Calculated properties

r²SCAN+rVV10 predicts that cesium gadolinium aluminum telluride (Cs2GdAlTe4) (I-42m, No. 121) has an E_form of -1.22 eV atom⁻¹.

r²SCAN+rVV10 predicts that CaHgI3 (P-31m) has an E_form of -1.12 eV atom⁻¹.

r2SCAN gives ZnMoO4 (P3121) an E_form of -1.95 eV atom⁻¹. Measurements on ZnMoO4 (P-1) find a formation enthalpy of -1139.7 kJ/mol.

r2SCAN predicts that K8Pb (R-3) has an E_form of -0.05 eV atom⁻¹.

r²SCAN+rVV10 predicts that thallium thulium bismuth telluride (Tl5Tm2Bi3Te10) (C2/m, No. 12) has an E_form of -0.66 eV atom⁻¹.

r2SCAN predicts that rubidium scandium fluoride (RbSc2F7) (Cmmm, No. 65) has an E_form of -4.06 eV atom⁻¹.

r²SCAN+D4 predicts that HgIBr (P21, No. 4) has an E_form of -0.44 eV atom⁻¹.

r2SCAN predicts that Al2TeO6 (P-31m, No. 162) has an E_form of -2.29 eV atom⁻¹.

r²SCAN+U predicts that LiCr2Cl6 (C2) has an E_form of -1.48 eV atom⁻¹.

r2SCAN gives YBe2Si2 (I4/mmm) an E_form of -0.34 eV atom⁻¹.

r2SCAN predicts that Mn5Co8Al3 (C2/m) has an E_form of -0.30 eV atom⁻¹.

r2SCAN gives sodium barium cobalt carbide (NaBaCoC2) (P3m1, No. 156) an E_form of 0.04 eV atom⁻¹.

r²SCAN+U predicts that lithium iron vanadium fluoride (Li3Fe5VF18) (P321, No. 150) has an E_form of -2.79 eV atom⁻¹.

r2SCAN predicts that GdLu2AlC (P4/mmm) has an E_form of -0.50 eV atom⁻¹.

r2SCAN predicts that Mg2CdBi2 intermetallic (P3m1, No. 156) has an E_form of -0.20 eV atom⁻¹.

r2SCAN predicts that tantalum rhenium iron boride (TaReFe2B2) (Pmn21, No. 31) has an E_form of -0.41 eV atom⁻¹.